HSE06 predicts that the (101) facet of chalcopyrite MgGeAs<sub>2</sub> (terminated by a half-occupied layer of As over Mg, from the bulk band edges) has an E<sub>vac</sub> − E<sub>VBM</sub> of 4.8 eV.

r2SCAN+rVV10 gives the (100) surface of C8H12Li2N2O13 (space group P21/m) (ending in 2 H over H2O4, from the bulk band edges) an E<sub>vac</sub> − E<sub>VBM</sub> of 7.4 eV.

r2SCAN+rVV10 predicts that the (11-1) surface of CsSnSe3 (space group P-1) (ending in Se over Se and SnSe, from the bulk band edges) has an E<sub>vac</sub> − E<sub>VBM</sub> of 5.7 eV.

HSE06 gives the (010) facet of BaCuP<sub>2</sub>O<sub>7</sub> (space group P-1, no. 2) (terminated by 2 O over Cu, from the bulk band edges) an E<sub>vac</sub> − E<sub>VBM</sub> of 7.9 eV.

r2SCAN+rVV10 gives the (21-30) facet of wurtzite InP (terminated by InP over InP, from the bulk band edges) an E<sub>vac</sub> − E<sub>VBM</sub> of 5.3 eV. As measured, InP (F-43m) has an ionisation energy of 5.7 eV (sum of gap and electron affinity).

r2SCAN+rVV10 gives the (710) surface of CsCu2Sc3Te6 (space group C2/m) (ending in CuTe over CsSc3Te4, from the bulk band edges) an E<sub>vac</sub> − E<sub>VBM</sub> of 4.4 eV.

HSE06 gives the (11-3) facet of ordered Cd<sub>0.5</sub>Zn<sub>0.5</sub>Te (space group Cm, no. 8) (terminated by CdZnTe<sub>2</sub> over CdZnTe<sub>2</sub>, from the bulk band edges) an E<sub>vac</sub> − E<sub>VBM</sub> of 5.7 eV.

r2SCAN+rVV10 gives the (01-11) surface of Cs2CeCl6 (space group P-3m1) (ending in 2 Cl over Cl, from the bulk band edges) an E<sub>vac</sub> − E<sub>VBM</sub> of 7.8 eV.

r2SCAN gives the (001) surface of ScAsO4 (space group Cmcm) (ending in half a plane of Sc over O, from the bulk band edges) an E<sub>vac</sub> − E<sub>VBM</sub> of 6.1 eV.

r2SCAN predicts that the (101) facet of Hf<sub>2</sub>Pt<sub>2</sub>InSb (space group I-42d, no. 122) (terminated by a half-occupied layer of Pt over HfSb, from the bulk band edges) has an E<sub>vac</sub> − E<sub>VBM</sub> of 4.4 eV.

HSE06 gives the (001) facet of Sr<sub>2</sub>FeTaO<sub>6</sub> (space group P2<sub>1</sub>/c, no. 14) (terminated by 2 O over FeTa, from the bulk band edges) an E<sub>vac</sub> − E<sub>VBM</sub> of 7.0 eV.

HSE06 gives the (10-1) surface of SrP7 (space group P21/c) (ending in Sr over P, from the bulk band edges) an E<sub>vac</sub> − E<sub>VBM</sub> of 4.4 eV.

HSE06 predicts that the (110) surface of Sr5Al2As6 (space group Pbam) (ending in half a plane of Sr over As, from the bulk band edges) has an E<sub>vac</sub> − E<sub>VBM</sub> of 2.8 eV.

r2SCAN predicts that the (10-11) facet of α-B (terminated by B over B and 2 B, from the bulk band edges) has an E<sub>vac</sub> − E<sub>VBM</sub> of 5.0 eV.

r2SCAN+U gives the (001) facet of perovskite ScVO<sub>3</sub> (terminated by O over 2 O and Sc, from the bulk band edges) an E<sub>vac</sub> − E<sub>VBM</sub> of 4.4 eV.

r2SCAN predicts that the (100) surface of Rb2GeB4O9 (space group P21) (ending in O (out of BO) over B, O, O, BO, O, 2 O, BO, B (out of BO) and Rb3Ge2O2, from the bulk band edges) has an E<sub>vac</sub> − E<sub>VBM</sub> of 6.5 eV.